r2SCAN+rVV10 run on CaMg2As2(0001)/Li2O(111) finished: work of separation per unit area = 0.60 J/m², minimum interfacial distance = 2.11 Å, potential step due to the interface dipole = 1.91 eV
r2SCAN+rVV10 run on P63/mcm Zr5Ge3(10-10) on I-42d MgGeP2(001) (remark: this method failed a lab check: work of separation) finished: work of separation per unit area = 2.95 J/m²
r2SCAN+rVV10 with HSE06 band edges run on Co2MnAl(110)/BAs(110) (remark: this method failed a lab check: a barrier's change between two metals on one substrate) finished: Schottky barrier to the conduction band = 1.22 eV, Schottky barrier to the valence band = 0.54 eV
r2SCAN+rVV10 run on Fe(110) deposited on ZnGa2O4(001) finished: interfacial separation = 1.61 Å